First-principles data

According to vdW-DF-cx, a (1 1 0)-oriented surface of Ni4Cu [#87] (7.8 Å thick film) has a DOS within ~0.2 eV of E_F of 1.700 states/eV per atom, a spin polarisation near the Fermi level of -77.60 % and a maximum site-projected spin moment of 0.654 Bohr magnetons.
According to DFT-LDA, TaPt8 [I4/mmm] has a DOS within ~0.2 eV of E_F of 0.876 states/eV per atom.
According to HSE06 hybrid DFT, Te substituting for As in Ga2Al2AsSb3 [C2] (1 in 4) has a computed width of the largest electronic gap close to E_F of 1.249 eV and a computed occupied-unoccupied gap of 0.000 eV.
According to DFT (PBEsol), LaAuAs [#156] has an E_f of -1.0 eV/atom.
At the HSE06 hybrid DFT level, a (110)-oriented slab of RhNiCuGa (thickness: approx. 8 Å) shows a computed band gap of 0.0 eV.
According to r2SCAN meta-GGA, a neutral nickel antisite on the rhodium site in Rh4Ni [#87] (supercell of 30 atoms) has a DOS within ~0.4 eV of E_F of 1.511 states/eV per atom.
At the r2SCAN meta-GGA level, a neutral tantalum antisite on the nickel site (12-fold site) in TaNi7As2 [#139] (supercell of 50 atoms) shows a mean outward displacement of first-shell atoms from the defect site of 0.089 Å and a max. displacement of host atoms of 0.138 Å.
According to HSE06 hybrid DFT, a (1 1 0)-oriented surface of MnFe2Ni [#99] (5.2 Å thick film) has a vacuum work function of 4.2 eV.